{"compound": "tetragonal Cu₂CdSnO₄", "space_group": "#107", "system": "at 5 GPa", "method": "optB88-vdW", "DOS near E_F (about ±0.2 eV) [states/eV per atom]": 0.387}
{"compound": "TiSnNbS6", "space_group": "P3m1", "system": "+2% uniaxial strain along [11-20], other dimensions held", "method": "PBE+D3(BJ)", "DOS near E_F (about ±0.2 eV) [states/eV per atom]": 0.313, "elastic strain energy [meV/atom]": 3.312, "uniaxial stress σ (positive in tension) [GPa]": 2.847}
{"compound": "trigonal InAlNSb", "space_group": "#156", "system": "-1% uniaxial strain along [0001]", "method": "r2SCAN+SOC", "DOS near E_F (about ±0.2 eV) [states/eV per atom]": 0.155, "elastic strain energy [meV/atom]": 0.839, "uniaxial stress σ (positive in tension) [GPa]": -1.374}
{"compound": "TiTa2NbC4", "space_group": "Cmmm", "system": "-0.8% biaxial strain in the (001) plane", "method": "DFT (LDA)", "DOS near E_F (about ±0.2 eV) [states/eV per atom]": 0.324, "elastic strain energy [meV/atom]": 3.129, "average in-plane normal stress (+ tensile, − compressive) [GPa]": -5.817}
{"compound": "tetragonal In₂BiF", "space_group": "#129", "method": "DFT-r2SCAN", "DOS near E_F (about ±0.2 eV) [states/eV per atom]": 0.242}
{"compound": "cubic Li₂AgAl", "space_group": "#216", "system": "on the lattice of Li2AgSn", "method": "rev-vdW-DF2", "DOS near E_F (about ±0.2 eV) [states/eV per atom]": 0.364, "average v_F [10⁵ m/s]": 9.263}
{"compound": "B1 indium(II) selenide", "method": "rev-vdW-DF2", "DOS near E_F (about ±0.2 eV) [states/eV per atom]": 0.516, "average v_F [10⁵ m/s]": 8.176, "G_VRH [GPa]": 16.54, "modulus of elasticity (Hill average) [GPa]": 44.85, "total energy with respect to the R3m structure [meV/atom]": 23.80, "Hill-averaged Poisson ratio": 0.356}
{"compound": "WMoN2", "space_group": "Pmm2", "system": "+1.5% uniaxial strain along [010], other dimensions held", "method": "DFT (LDA)", "DOS near E_F (about ±0.2 eV) [states/eV per atom]": 0.525, "average v_F [10⁵ m/s]": 5.219}